Simulation summary

As1 Os1 Zr1 (space group P-62m); rev-vdW-DF2 (remark: doubtful: it includes the strain energy of another functional's geometry); formation energy -0.56 eV atom⁻¹
I3 K2 Na1 (space group Immm); SCAN+rVV10 (remark: doubtful: it includes the strain energy of another functional's geometry); formation energy -1.76 eV atom⁻¹
rock-salt strontium sulphide; r2SCAN meta-GGA; formation energy -2.49 eV atom⁻¹ [experiment: formation enthalpy = -108.3 kcal/mol (298 K)]
Sn2Si3GeSe12 (space group P1); r2SCAN meta-GGA; formation energy -0.40 eV atom⁻¹
Ge1 Hg1 Sb2 (space group I-42d); GGA-PBEsol; formation energy 0.10 eV atom⁻¹
As1 B4 Mo10 P1 (space group I422); r2SCAN+SOC; formation energy -0.37 eV atom⁻¹
ordered Sn0.4Ge0.6Se0.2Te0.8 (space group R3m); MACE-MPA-0 (machine-learned potential); formation energy -0.21 eV atom⁻¹
In2 Ni6 Sb1 Sn3 (space group Pmm2); PET-OMat-S (machine-learned potential); formation energy -0.21 eV atom⁻¹